First-principles data

According to DFT-PBEsol, Ga2InLuO6 [Cm, #8] has a mean distance from the Lu site to its 6 nearest neighbours of 2.197 Å.
At the DFT-PBE level, Lu2KRbS4 [C2/m, #12] shows a mean distance from the Lu site to its 6 nearest neighbours of 2.723 Å.